DFT results

Compound	Case	Functional	Remark	Change in electrostatic potential from the vacuum below to the vacuum above [V]
monolayer SnS2 on a polar monolayer of CuGaP2Se6	√3×√3 on 1×1 cells, rotated by 30°, the polar layer strained to fit, the polar layer's dipole away from SnS2, which lies on its side without the Cu	rev-vdW-DF2	not checked against measurements	-0.498
monolayer HfSe2 on a polar monolayer of α-In2Se3-type In2S3	1×1 on 1×1 cells, the polar layer strained to fit, the polar layer's dipole away from HfSe2, which lies on its sixfold side	rev-vdW-DF2	not checked against measurements; rough, as the gap is nearly or fully closed	-1.350
single GaS sheet on a polar monolayer Ga2Te3 substrate of the α-In2Se3 structure type	2×2 top layer, 30° interlayer rotation, √3×√3 polar bottom layer strained to fit, its intrinsic dipole pointing to GaS above its fourfold side	optB86b-vdW	not checked against measurements	0.706
a CuInP2S6-type monolayer of AgAlP2Se6	relaxed from a polar start, dipole pointing up	HSE06 on r2SCAN+rVV10 geometries	not checked against measurements; it has no polar well	0.001
GaSe monolayer on a polar single-layer CuBiP2Se6 substrate	(√3×√3)R30° on (1×1), polar layer strained to fit, with GaSe on its Cu-free face and its dipole pointing away from that face	optB86b-vdW	not checked against measurements	-0.323